AlB2-type ZrB₂, sodium substituting for zirconium, 25% Na; WC; DOS near EF (about ±0.4 eV) 0.241 states/eV per atom
ilmenite (TiFeO₃); DFT (PBEsol); DOS near EF (about ±0.4 eV) 0.382 states/eV per atom; degree of spin polarisation around EF -99.60 %; largest local magnetic moment (spin contribution) 3.494 μ_B [lab value: ordered moment 4 μB (ilmenite, for Fe)]
Sc2C [P-3m1], Zr substituting for Sc, 1 in 18; r2SCAN meta-GGA; DOS near EF (about ±0.4 eV) 0.756 states/eV per atom
trigonal tantalum niobium nitride TaNbN [P3̄m1], neutral hydrogen interstitial, 24-atom cell; r2SCAN meta-GGA; DOS near EF (about ±0.4 eV) 0.419 states/eV per atom
delafossite CoPdO₂, bismuth substituting for cobalt, 25% Bi; r2SCAN meta-GGA; DOS near EF (about ±0.4 eV) 0.469 states/eV per atom
monoclinic intermetallic Ta₂NbRu₄Co₅ [Pm], neutral tantalum vacancy (next to 6 Co and 6 Ru), 24-atom cell; HISS; DOS near EF (about ±0.4 eV) 0.643 states/eV per atom
tetragonal intermetallic Ti₃WAl₂ [P4/mmm], neutral helium interstitial, 24-atom cell; SG4; DOS near EF (about ±0.4 eV) 0.728 states/eV per atom
tetragonal Ti₈CN₄ [P4̄m2], tungsten substituting for titanium (site 1 of 4), 1 in 16; MS-B86bl; DOS near EF (about ±0.4 eV) 0.531 states/eV per atom
6H-RuBaO₃ [P6₃/mmc]; r²SCAN+D3(BJ)-ATM; DOS near EF (about ±0.4 eV) 0.637 states/eV per atom
tetragonal intermetallic Zr₂InAl [P4/mmm], neutral antisite aluminum on the indium sublattice, 32-atom cell; r2SCAN meta-GGA (remark: doubtful: the average over energy may be far from the value at the Fermi level itself, and can even change the other way); DOS near EF (about ±0.4 eV) 0.632 states/eV per atom
MnFeCoPd [P4mm], neutral Fe-on-Mn antisite, 32-atom cell; DFT (PBEsol); DOS near EF (about ±0.4 eV) 1.202 states/eV per atom; degree of spin polarisation around EF 9.50 %; net spin magnetic moment per cell 54.29 μ_B; largest local magnetic moment (spin contribution) 2.810 μ_B
tetragonal Ca₈As₅P [I4̄]; TM; DOS near EF (about ±0.4 eV) 0.673 states/eV per atom
orthorhombic intermetallic Nb₁₂Pd₃In [Pmmm], neutral niobium vacancy (site 1 of 5), 32-atom cell; HSE06 hybrid DFT; DOS near EF (about ±0.4 eV) 0.773 states/eV per atom
Ca2HfIr3 [P63/mmc], neutral Hf-on-Ir antisite, 36-atom cell; HSE06 hybrid DFT; DOS near EF (about ±0.4 eV) 0.459 states/eV per atom
orthorhombic intermetallic Sr₂CaZn₃Sn₄ [C222], lanthanum substituting for strontium, 1 in 6; r²SCAN+rVV10; DOS near EF (about ±0.4 eV) 0.223 states/eV per atom
tetragonal intermetallic MgCuIn₄ [I4/mcm], neutral copper vacancy, 24-atom cell; HSE06 hybrid DFT; DOS near EF (about ±0.4 eV) 0.301 states/eV per atom